DFT results

- Rb<sub>2</sub>GaAs<sub>2</sub> [P2<sub>1</sub>/c, No. 14]: r²SCAN+rVV10 effective mass m<sub>n</sub>* for electrons 3° away from the c axis 0.54 m₀, m<sub>n</sub>* at 3° to the bc-plane normal 0.84 m₀, effective electron mass in the b direction 1.3 m₀
- BaAsF<sub>5</sub> [Pbcm, No. 57]: r²SCAN electron effective mass along c 1.1 m₀, effective electron mass in the b direction 1.1 m₀, electron effective mass m<sub>e</sub>* along the a direction 1.3 m₀
- Tl2CuPa2S6 [C2/m]: r²SCAN+rVV10 effective electron mass in the b direction 3.7 m₀, electron mass 5° off the a-axis 5.0 m₀, electron effective mass at 5° from c* 8.6 m₀
- K<sub>2</sub>SnS<sub>3</sub> [P-1, No. 2]: r²SCAN+rVV10 electron effective mass along an axis tilted 17 degrees from [01−1] 0.44 m₀, electron effective mass along an axis tilted 21 degrees from [1−1−1] 0.51 m₀, electron mass 20° off the a-axis 0.57 m₀